PdNiSn₂ (P3̄m1) by PBEsol+DMFT => maximum long-time d-shell magnetic moment in the paramagnetic phase 0.069 Bohr magnetons, instantaneous d-shell moment (maximum over sites) 0.966 Bohr magnetons, m*/m_band 1.128
PdNiIn4 (Fmmm) by PBEsol+DMFT => maximum long-time d-shell magnetic moment in the paramagnetic phase 0.042 Bohr magnetons, instantaneous d-shell moment (maximum over sites) 0.957 Bohr magnetons
SrLaNiO4 (I4mm), Cd substituting for Ni, 1 in 5 by PBEsol+DMFT => maximum long-time d-shell magnetic moment in the paramagnetic phase 0.481 Bohr magnetons, instantaneous d-shell moment (maximum over sites) 1.302 Bohr magnetons
Ru₇Co (P6̄m2), Fe(Ru) (site 4 of 4), x_Fe = 14.3% by PBEsol+DMFT => maximum long-time d-shell magnetic moment in the paramagnetic phase 1.156 Bohr magnetons, instantaneous d-shell moment (maximum over sites) 2.190 Bohr magnetons
NaTl₂CrCl₆ (P3̄m1) by PBEsol+DMFT => maximum long-time d-shell magnetic moment in the paramagnetic phase 3.055 Bohr magnetons, instantaneous d-shell moment (maximum over sites) 3.212 Bohr magnetons
CrMnAs (P4/nmm), Fe substituting for Mn, 1 in 8 by PBEsol+DMFT => maximum long-time d-shell magnetic moment in the paramagnetic phase 2.488 Bohr magnetons, instantaneous d-shell moment (maximum over sites) 2.983 Bohr magnetons
(100)-oriented ZrFe₄Si₂ surface (P4₂/mnm), d_slab = 6.8 Å by PBEsol+DMFT => maximum long-time d-shell magnetic moment in the paramagnetic phase 1.981 Bohr magnetons, instantaneous d-shell moment (maximum over sites) 2.437 Bohr magnetons
Ga₄Al₃N₇ (Cm), Mn(Al) (site 2 of 3), x_Mn = 16.7% by PBEsol+DMFT => maximum long-time d-shell magnetic moment in the paramagnetic phase 3.816 Bohr magnetons, instantaneous d-shell moment (maximum over sites) 3.926 Bohr magnetons
TiAlBr₅Cl (P1) by PBEsol+DMFT => maximum long-time d-shell magnetic moment in the paramagnetic phase 1.012 Bohr magnetons, instantaneous d-shell moment (maximum over sites) 1.445 Bohr magnetons
(112̄0)-oriented CaRu₂O₆ surface (P3̄1m), d_slab = 7.8 Å by PBEsol+DMFT => maximum long-time d-shell magnetic moment in the paramagnetic phase 0.539 Bohr magnetons, instantaneous d-shell moment (maximum over sites) 1.703 Bohr magnetons, m*/m_band 1.456
Ca2Cr2O5 (Cm) by PBEsol+DMFT (remark: not the ground state) => maximum long-time d-shell magnetic moment in the paramagnetic phase 2.877 Bohr magnetons, instantaneous d-shell moment (maximum over sites) 3.031 Bohr magnetons
NaMnGe₂O₆ (C2/c), N(O) (4-fold site), x_N = 4.17% by PBEsol+DMFT => maximum long-time d-shell magnetic moment in the paramagnetic phase 3.944 Bohr magnetons, instantaneous d-shell moment (maximum over sites) 4.032 Bohr magnetons
K2NiF4-type Ca₂SiO₄, Ru(Ca), 1/10 substitution by PBEsol+DMFT => maximum long-time d-shell magnetic moment in the paramagnetic phase 3.703 Bohr magnetons, instantaneous d-shell moment (maximum over sites) 3.740 Bohr magnetons
CoZnSnO₄ (Imma), Coᵢ×, supercell of 28 atoms by PBEsol+DMFT => maximum long-time d-shell magnetic moment in the paramagnetic phase 2.870 Bohr magnetons, instantaneous d-shell moment (maximum over sites) 2.896 Bohr magnetons
(100)-oriented Ir₂CoZn surface (I4̄m2), d_slab = 5.5 Å by PBEsol+DMFT => maximum long-time d-shell magnetic moment in the paramagnetic phase 1.419 Bohr magnetons, instantaneous d-shell moment (maximum over sites) 1.796 Bohr magnetons, m*/m_band 2.482
B2 MnPd by PBEsol+DMFT => maximum long-time d-shell magnetic moment in the paramagnetic phase 3.974 Bohr magnetons, instantaneous d-shell moment (maximum over sites) 4.050 Bohr magnetons